DFT results

We ran PBEsol ΔSCF on r2SCAN+rVV10 geometries on a surface Zn atom (bonded to 4 O; 1.3 Å below the adsorbate-free surface's top heavy atom; Zn-O 1.98 to 2.10 Å) beside the adsorbed product of the step OH* + AcOH → OAc* + H2O on ZnO(0001) (wurtzite, hydroxylated, 5.6 bridging OH/nm²) (surface coverage 0.92 nm⁻²) (remark: the slab has an unscreened polarization field; the slab's own field lowers the top's lines by roughly 0.2 eV against the substrate's; its calibration, in a metal, may not carry over; the product may have lower forms) and found that its core-level Zn 2p3/2 binding energy (from the vacuum level of the adsorbate-free surface, calibrated to one measured line) is 1024.75 eV.